DFT results

Task: estimate the PBEsol result for Ba3PbO4 (space group Cmmm).
Answer: lowest zone-center optical phonon frequency (negative if imaginary) -128.1 cm⁻¹, average electronic part of the relative permittivity 5.351 and zero-frequency electronic refractive index (directional average) 2.313

Q: What does r2SCAN give for TaNb5Mo6 (space group Immm) (+1.5% (100) biaxial strain)?
A: The first-shell Ta bond distance (max.) is 2.831 Å and the out-of-plane strain normal to (100) is -1.627 %.